Computed values

crystal & space group & method & density of states within about 0.4 eV of the Fermi energy [states/eV per atom] \\
\hline
Ca-Pd-Pb compound CaPd$_{2}$Pb & Immm & BEEF-vdW & 0.472 \\
W₃NbGeSi₇ & P4mm & rVV10 & 0.215 \\